LaCuZnAl$_{2}$ (I$\bar{4}$m2), at the lattice parameters of LaAuZnAl$_{2}$ by r2SCAN → mean distance to the nearest neighbour 2.726 Å, mean distance from the Cu site to its 4 nearest neighbours 2.559 Å
Ag$_{2}$SnS$_{2}$Se (Cmc2$_{1}$) by PBEsol (remark: doubtful: the gap is so narrow that the bands may be crossed or inverted) → calculated smallest direct gap 0.035 eV
ZrOHI (R$\bar{3}$m), at 2 GPa by HSE06+D3(BJ) → calculated band gap 2.99 eV
BaInGeH (P3m1), at the lattice parameters of SrInGeH by HISS → calculated band gap 1.06 eV
SnPbS$_{4}$ (P3m1), superlattice with a 1 + 1 repeat by r²SCAN+D3(BJ) → volume 23.7 Å³/atom
GaSeF (R3m), at 6 GPa by HSE06+D3 (remark: without LO-TO splitting) → highest zone-center phonon 632 cm-1
Na2PbI4 (Cmmm), +2.4% biaxial strain in the (001) plane by DD-RSH-CAM → calculated smallest direct gap 4.726 eV
HfPt3S8 (P-3m1), -1.5% biaxial strain in the (0001) plane by r²SCAN+D3(BJ) (remark: without LO-TO splitting) → highest zone-center phonon 352 cm-1
Ba$_{2}$CN$_{2}$Br$_{2}$ (C2/m), -1.5% equibiaxial strain in (001), other strain components zero by DD-RSH-CAM+SOC → calculated smallest direct gap 6.707 eV
LaPtAs (I41md) by r2SCAN (remark: without LO-TO splitting) → highest zone-center phonon 228 cm-1
Si$_{5}$C (P3m1), at 2 GPa by SCAN+rVV10 → volume 16.3 Å³/atom
Ti$_{2}$In$_{2}$N (R$\bar{3}$m) by AM05 → volume 16.1 Å³/atom